DFT results

## Bi$_{2}$Mg$_{2}$Ba (10$\bar{1}$0) (space group P$\bar{3}$m1), top layer a half layer of Ba, then MgBi, from the bulk band edges
HSE06 results
ionization potential: 3.03 eV

## YAgTeS (space group R-3m), (0001) surface, ending in Ag over Te, from the bulk band edges
r2SCAN+rVV10 results
ionization potential: 4.85 eV

## PbTe2 (space group Pa-3), (111) surface, ending in half a plane of Pb over Te, from the bulk band edges
r2SCAN+rVV10 results
ionization potential: 3.59 eV

## AlGaSb$_{2}$ (001) (space group I$\bar{4}$2d), top layer a half layer of Sb, then GaAl, from the bulk band edges
HSE06 results
ionization potential: 5.07 eV

## CuAu-ordered AlGaN$_{2}$ (100), top layer AlN, then GaN, from the bulk band edges
HSE06 results
ionization potential: 6.60 eV

## Ag2SnTeS2 (space group Cmc21), (110) surface, ending in AgSnTeS over Ag, from the bulk band edges
HSE06 results
ionization potential: 5.76 eV

## V$_{2}$Mg$_{2}$SrO$_{8}$ (110) (space group I4$_{1}$cd), top layer a half layer of O, then O (out of MgV$_{2}$O$_{4}$), MgV$_{2}$O$_{3}$ (out of MgV$_{2}$O$_{4}$), a half layer of O and O, from the bulk band edges
HSE06 results
ionization potential: 9.80 eV

## chromium(II) oxide (221) (space group Cccm), top layer a half layer of Cr, then O, from the bulk band edges
r2SCAN+U results
ionization potential: 4.53 eV

## AlYGeO$_{5}$ (201) (space group Pbam), top layer O, then O, from the bulk band edges
HSE06 results
ionization potential: 7.80 eV

## α-RuP4 (space group P21/c), (001) surface, ending in 2 P over P, from the bulk band edges
HSE06 results
ionization potential: 5.89 eV

## VBaAs$_{2}$O$_{8}$ (010) (space group P2$_{1}$/c), top layer O, then O, As and O, from the bulk band edges
r2SCAN+U results
ionization potential: 7.63 eV

## Fe$_{3}$Ca$_{2}$O$_{8}$ (01$\bar{1}$) (space group P$\bar{1}$), top layer O, then O and Ca, from the bulk band edges
HSE06 results
ionization potential: 6.65 eV

## MgFeCrO4 (space group Imma), (110) surface, ending in half a plane of Mg over 2 O, from the bulk band edges
HSE06 results
ionization potential: 5.76 eV

## SnZrS$_{3}$ (001) (space group Pnma), top layer S, then Sn, from the bulk band edges
r2SCAN+rVV10 results
ionization potential: 5.71 eV

## ZrAg$_{2}$F$_{6}$ (101) (space group P4$_{2}$/mnm), top layer AgF, then F, from the bulk band edges
r²SCAN results
ionization potential: 6.48 eV

## C$_{16}$H$_{26}$Cu$_{2}$N$_{4}$O$_{12}$ (010) (space group P$\bar{1}$), top layer H (out of H$_{2}$O), then a half layer of H, C, HO (out of H$_{2}$O) and H, from the bulk band edges
HSE06 results
ionization potential: 6.28 eV

## Sn$_{2}$InBi$_{3}$Se$_{8}$ (100) (space group C2/m), top layer Sn, then 2 Se, from the bulk band edges
r2SCAN+rVV10 results
ionization potential: 4.66 eV

## C2H6K3O8P (space group P-1), (010) surface, ending in O over K, from the bulk band edges
HSE06 results
ionization potential: 7.23 eV

## zinc selenite (001) (space group Pbca), top layer O, then Zn, from the bulk band edges
HSE06 results
ionization potential: 7.74 eV

## NbSr$_{2}$N$_{3}$ (010) (space group C2/c), top layer 2 Sr, then 2 N, from the bulk band edges
HSE06 results
ionization potential: 2.91 eV

## Sn$_{2}$Ag$_{3}$Ge$_{3}$P$_{6}$ (211) (space group I$\bar{4}$3m), top layer Ge$_{2}$P$_{2}$, then 2 Ag, from the bulk band edges
HSE06 results
ionization potential: 4.90 eV

## TiO(SO$_{4}$)·H$_{2}$O (101) (space group P2$_{1}$2$_{1}$2$_{1}$), top layer a half layer of O, then 2 O and O, from the bulk band edges
HSE06 results
ionization potential: 9.03 eV

## TiLu$_{2}$O$_{5}$ (101) (space group Pnma), top layer O, then Ti, Lu, O, 2 O, O, O, Ti, Lu, LuO and O, from the bulk band edges
HSE06 results
ionization potential: 7.34 eV

## VLiRb$_{2}$Cl$_{6}$ (31$\bar{1}$) (space group C2/m), top layer 2 Cl, then Rb$_{2}$LiVCl$_{2}$, from the bulk band edges
r2SCAN+U results
ionization potential: 6.68 eV